Simulation summary

Formula, Symmetry, lab value, Method, Remark, Result
C12H13BrO3, P21, -, r2SCAN+rVV10, -, formation energy relative to the convex hull 213 meV/atom; cohesive energy E_c 4.81 eV per atom; density ρ 1.79 g/cm³
CoPd5Pt6 intermetallic, Immm, -, DFT-r2SCAN, -, m(Co) 2.35 Bohr magnetons
C14H19NO5S, P21, -, r2SCAN+rVV10 shifted to the HSE06 gap, -, refractive index n (λ → ∞) 1.64; optical dielectric constant 2.68; refractive index at 589 nm 1.66; Δn (long-wavelength limit) 0.104; birefringence at 589 nm 0.115; Abbe number 39
CmCO, C2/m, -, DFT-r2SCAN, -, cell volume per atom 15 Å3/atom
cesium potassium indium arsenide (Cs2KInAs2), Ibam, -, r2SCAN+rVV10, -, Cs 5p orbital occupancy per atom 5.9; occupied Cs 5p band centre relative to the VBM -9.54 eV; K 3p orbital occupancy per atom 6.0; occupied K 3p band centre relative to the VBM -14.49 eV; In 5s orbital occupancy per atom 1.1; occupied In 5s band centre relative to the VBM -5.12 eV
Lu3NiRh2 intermetallic, P4/mmm, -, DFT-r2SCAN, -, unscreened free-carrier plasma energy ħω_p 5.01 eV; lowest of the three principal unscreened plasma energies 4.47 eV; lowest plasmon energy 11.63 eV; Q_LSP (−ε′/ε″) at 633 nm 0.57; opaque-surface solar absorptance α_sol 39 %; daylight transmission at 10 nm thickness 48 %
Tl3Pb2PuTe6, C2/m, -, r2SCAN+rVV10, -, Pu-projected spin moment magnitude from a calculation with spin-orbit coupling 4.36 Bohr magnetons
KMnF3, I4/mcm, "KMnF3 (cubic perovskite, Pm-3m): longitudinal speed of sound = 5.581 km/s (298 K, Hill average of single-crystal elastic constants, ultrasonic pulse), Debye temperature = 408.7 K (298 K, from elastic constants, from room-temperature elastic constants, Hill average, ultrasonic pulse); KMnF3 (perovskite structure, Pm-3m): transverse speed of sound = 3.08 km/s (polycrystal)", r2SCAN+U, -, Pugh ratio (K/G) 2.47; P-wave velocity V_P 5.41 km/s; transverse acoustic velocity 2.77 km/s; Debye sound velocity v_D 3.10 km/s; T_Debye 378 K; minimal lattice thermal conductivity (k_min) 1.0 W m-1 K-1
Sr3PdAu2 intermetallic, Cmmm, -, DFT-r2SCAN, -, Pd 4d orbital occupancy per atom 9.7; centroid of the occupied Pd 4d PDOS (E_F = 0) -2.60 eV; Au 5d orbital occupancy per atom 9.9; centroid of the occupied Au 5d PDOS (E_F = 0) -4.69 eV
Zn2In3Ga4 intermetallic, P-1, -, DFT-r2SCAN, -, density of states at the Fermi energy 0.33 per eV per atom
Hf6Ni7Ga16, Fm-3m, -, DFT-r2SCAN, -, imaginary part of the interband dielectric function at 0.5 eV 46; imaginary part of the interband dielectric function at 0.75 eV 29; imaginary part of the interband dielectric function at 1 eV 34; imaginary part of the interband dielectric function at 1.25 eV 32; imaginary part of the interband dielectric function at 1.5 eV 33; imaginary part of the interband dielectric function at 2 eV 26
LuNi4B, P6/mmm, -, DFT-r2SCAN, "metallic, and in good metals electrons carry most of the heat", Pugh ratio (K/G) 2.12; P-wave velocity V_P 5.51 km/s; transverse acoustic velocity 2.96 km/s; Debye sound velocity v_D 3.31 km/s; T_Debye 433 K; minimal lattice thermal conductivity (k_min) 1.2 W m-1 K-1
Zr3Fe8Sn intermetallic, R3m, -, DFT-r2SCAN, -, shear elastic modulus 79.1 GPa; elastic modulus (E) 201 GPa; Poisson's coefficient ν 0.27; density ρ 7.84 g/cm³; bulk modulus (K) 145 GPa; universal anisotropy factor A_U 0.17
Pr3UO6Cl3, P63/m, -, DFT-r2SCAN, -, EFG tensor eigenvalue V_zz for Cl -2.55 ×10²¹ V/m²; Cl quadrupolar asymmetry parameter η_Q 0.79; modulus of the chlorine nuclear quadrupole coupling e²Qq/h 5.03 MHz; maximum chlorine nuclear quadrupole resonance (NQR) frequency 2.76 MHz
RbYPuBr6, P-31c, -, r2SCAN+rVV10, -, formation energy -2.0 eV per atom
BaIr2In9 intermetallic, P6/mmm, -, DFT-r2SCAN, -, "ħω_p 2.86 eV; rms electron group velocity at E_F 6.91 ×10⁵ m/s; resistivity–mean free path product (ρλ) 42.6 ×10⁻¹⁶ Ω m²; ħω_p,min 2.61 eV; maximum plasma frequency 3.29 eV; product of bulk resistivity and mean free path (ρ_0λ) along the optimal axis 33.5 ×10⁻¹⁶ Ω m²"
Nb6MnCu intermetallic, I4/mmm, -, DFT-r2SCAN, -, total magnetic moment per atom 0.0 μB per atom
Ca4Rh7Bi6, Im-3m, -, DFT-r2SCAN, -, cell volume per atom 21 Å3/atom
lithium thallium zinc telluride (LiTlZnTe2), C2/m, -, r2SCAN+rVV10, -, EFG tensor eigenvalue V_zz for Li -0.033 ×10²¹ V/m²; Li quadrupolar asymmetry parameter η_Q 0.66; modulus of the lithium nuclear quadrupole coupling e²Qq/h 0.032 MHz; maximum lithium nuclear quadrupole resonance (NQR) frequency 0.017 MHz; EFG tensor eigenvalue V_zz for Tl -3.67 ×10²¹ V/m²; Tl quadrupolar asymmetry parameter η_Q 0.03
potassium thallium cadmium chloride (K2TlCdCl5), Immm, -, r2SCAN+rVV10, -, formation energy relative to the convex hull 57 meV/atom; cohesive energy E_c 3.08 eV per atom; density ρ 3.55 g/cm³; formation energy with SOC -1.711 eV per atom
Sc6As3P2Se, C2/m, -, DFT-r2SCAN, -, EFG tensor eigenvalue V_zz for P -0.18 ×10²¹ V/m²; P quadrupolar asymmetry parameter η_Q 0.24; EFG tensor eigenvalue V_zz for Se -1.17 ×10²¹ V/m²; Se quadrupolar asymmetry parameter η_Q 0.15
Zr2Zn3Al, P63/mmc, -, DFT-r2SCAN, -, largest sphere-integrated spin magnetic moment 0.55 Bohr magnetons; energy of the lowest competing magnetic order relative to the lowest altermagnetic order -63 meV per magnetic atom
BaCa2LaIn4 intermetallic, R-3m, -, DFT-r2SCAN, "metallic, and in good metals electrons carry most of the heat", Pugh ratio (K/G) 1.92; P-wave velocity V_P 3.39 km/s; transverse acoustic velocity 1.88 km/s; Debye sound velocity v_D 2.09 km/s; T_Debye 197 K; minimal lattice thermal conductivity (k_min) 0.40 W m-1 K-1
rubidium silver chromium sulfide (Rb2AgCrS4), Fddd, -, r2SCAN+rVV10, -, electron effective mass m_n* (density of states) 7.3 m₀; effective conduction band density of states (300 K) 4.9e+20 per cm³; energy separation to the next conduction band of the same spin 0.00 eV; hole effective mass 3.0 m₀; density-of-states mass m_d* for holes 6.5 m₀; valence band effective density of states N_v at 300 K 4.2e+20 per cm³
chromium nickel antimonide (CrNi15Sb4), P4/mmm, -, DFT-r2SCAN, -, average Bader charge of Cr 0.85 e; average Bader charge of Ni -0.14 e; average Bader charge of Sb 0.32 e
CaEu2Ag3Pb3 intermetallic, P-6m2, -, DFT-r2SCAN, -, density of states at the Fermi energy 0.52 per eV per atom
dimanganese arsenide, Pm, -, DFT-r2SCAN, -, C46 -1.9 GPa
KVHBP2O9, P-1, -, r2SCAN+U shifted to the HSE06 gap, -, principal index of refraction at λ = 589 nm with vibration direction 21° from c 1.62; refractive index for 589 nm light polarised at an angle of 23° to the b-axis 1.65; index of refraction at 589 nm along a principal axis tilted 9° from a 1.69
rubidium lead bismuth chloride (RbPb2BiCl8), P2/m, -, r2SCAN+rVV10, -, [101]-direction electron mass 0.25 m₀; b-axis electron effective mass 3.6 m₀; [10−1]-direction electron mass 6.2 m₀
thallium neodymium terbium selenide (Tl2NdTbSe4), P2/m, -, r2SCAN+rVV10, 4f levels left out, formation energy relative to the convex hull 3 meV/atom; density ρ 7.23 g/cm³; formation energy with SOC -1.560 eV per atom
SrZnOSe, P212121, -, DFT-r2SCAN, -, electron effective mass m_n* (density of states) 0.25 m₀; effective conduction band density of states (300 K) 3.2e+18 per cm³; splitting between the lowest and second-lowest conduction bands 1.55 eV; hole effective mass 1.6 m₀; density-of-states mass m_d* for holes 2.1 m₀; valence band effective density of states N_v at 300 K 7.6e+19 per cm³
aluminium oxyfluoride, P21/c, -, DFT-r2SCAN, -, m_e* at 7° from [101] 0.46 m₀; b-axis electron effective mass 0.47 m₀; m_e* at 6° from [10−1] 0.48 m₀